Calculations on Lu2BaO4 (#227) with r2SCAN+D3(BJ)-ATM yield a lowest ω_opt(Γ) (< 0 if imaginary) of 84.94 cm⁻¹, a direction-averaged optical dielectric constant of 3.785, a zero-frequency electronic refractive index (directional average) of 1.946 and a Δn (ne − no) of 0.000. With DFT-r2SCAN, we obtain for NiCuBa2Ge6 (#38) a lowest ω_opt(Γ) (< 0 if imaginary) of 79.51 cm⁻¹. Calculations on Al2ZnSeTe3 (#1) (uniaxially strained by -0.75% along [001]) with DFT-PBEsol yield a lowest ω_opt(Γ) (< 0 if imaginary) of 62.15 cm⁻¹, a direction-averaged optical dielectric constant of 8.257 and a zero-frequency electronic refractive index (directional average) of 2.873. With DFT (LDA), we obtain for ordered Cd0.25Hg0.25Zn0.5Te (#82) a lowest ω_opt(Γ) (< 0 if imaginary) of 35.31 cm⁻¹.